## AcSbS3 in P21/m
r²SCAN+rVV10 results
distance to the next valence band: 0.16 eV

## Ba₄BiTe₃ in #221
r²SCAN+rVV10 results
mean Bader charge (Ba): 1.37 e
mean Bader charge (Bi): -1.25 e
mean Bader charge (Te): -1.41 e